First-principles data

Al2As3Ga2Sb (Pmm2) by rSCAN (remark: doubtful: it includes the strain energy of another functional's geometry) → Al4As3Sb–Ga4As3Sb mixing energy (Pmm2 endmembers as reference) 2.789 meV atom⁻¹